{"compound": "cubic Cs2AgRhF6", "space_group": "Fm-3m", "method": "DFT-HSE06", "calculated Eg^dir [eV]": 3.776, "median optical transition energy [eV]": 13.81}
{"compound": "TaWS2Te2", "space_group": "P3m1", "method": "DFT (LDA)", "remark": "doubtful: the average over energy may be far from the value at the Fermi level itself, and can even change the other way", "electronic DOS in a window of about ±0.4 eV centered on the Fermi energy [states/eV per atom]": 0.498}
{"compound": "monoclinic C6F4I2", "space_group": "P21/c", "system": "+1% biaxial strain parallel to (001)", "method": "r2SCAN+rVV10+SOC", "CBM effective mass [m_0]": 0.75}
{"compound": "triclinic NbCrPt14", "space_group": "P-1", "method": "r2SCAN+rVV10", "remark": "doubtful: it includes the strain energy of another functional's geometry", "ΔHf [eV/atom]": -0.3}